DFT results

r2SCAN ΔSCF on r2SCAN+rVV10 geometries run on amorphous InGaZnO4 surface at a coverage of 6.9 OH per nm², Cl atom (bonded to Ga of the surface; accepting 2 H bonds from O) of reacted SiCl4 (split into Cl3Si (on O) and Cl (on Ga)), 0.86 nm⁻² coverage (remark: its lab check passed, but had no case like this; one small patch, and a learned potential made the glass; the surface is metastable, as it has a lower form; other products may be lower) finished: core-level Cl 2p3/2 binding energy (from the vacuum level of the adsorbate-free surface, calibrated to one measured line) = 203.04 eV
PBEsol ΔSCF on r2SCAN+rVV10 geometries run on α-cristobalite SiO2(101) with 4.9 Si-CH3 per nm², Cl atom (bonded to Si of the surface) of reacted Cl2 (split into CH3Cl (with CH3 from the slab, with no bond to the surface) and Cl (on Si)), coverage 0.61 per nm² (remark: its lab check passed, but had no case like this; other products may be lower) finished: core-level Cl 2p3/2 binding energy (from the vacuum level of the adsorbate-free surface, calibrated to one measured line) = 204.86 eV